Simulation summary

| crystal | symmetry | case | method | result |
|---|---|---|---|---|
| Zn4KAs2P | R-3m, no. 166 | - | HSE | theoretical Eg^dir 0.54 eV |
| BeZn2O3 | Imm2, no. 44 | - | r²SCAN | B0 168 GPa |
| beta-SbO2 | C2/c | (100) surface | r2SCAN+rVV10 | IP 6.2 eV |
| ordered InSe0.25S0.75 | Pmn21, no. 31 | - | r2SCAN+rVV10 | theoretical Eg^dir 1.28 eV |